crystal; theory; remark; result
melt-quenched amorphous 27.1Al₂O₃·54.2ZrO₂·11.8Ga₂O₃·6.9TiO₂; r²SCAN with HSE06's shift; a learned potential made the glass; "calculated optical band gap (Tauc) 4.83 eV; index of refraction (n) for 633 nm light 1.968"
melt-quenched amorphous 54HfO₂·35ZrO₂·11BaO; r²SCAN with HSE06's shift; a learned potential made the glass; "calculated optical band gap (Tauc) 5.31 eV; index of refraction (n) for 633 nm light 2.066"
melt-quenched amorphous Si₅₀As₂₀Te₃₀ (at.%); r²SCAN with HSE06's shift; "a learned potential made the glass; this method failed a lab check: Tauc gap, between like materials"; calculated optical band gap (Tauc) 1.09 eV
melt-quenched amorphous In₁₄As₂₅Sb₁₀Se₅₁; r²SCAN with HSE06's shift; "a learned potential made the glass; this method failed a lab check: Tauc gap, between like materials"; calculated optical band gap (Tauc) 1.29 eV